Compound, Case, Functional, Remark, net Mo gain per ALD cycle at a substrate temperature of 300 °C [atoms/nm²]
thermal ALD of Mo on Mo(110) using MoBr4 and O2, "doses: 10 Pa for 2 s then 100 Pa for 10 s, with 5 s purges", a mean-field microkinetic model on RPBE//rev-vdW-DF2 (worse than guessing on published processes), "this model missed its lab check; saturation is unsure, as dense layers rebuild the surface; no growth of Mo; that may be false, as this functional puts deposition too far uphill", -0.0085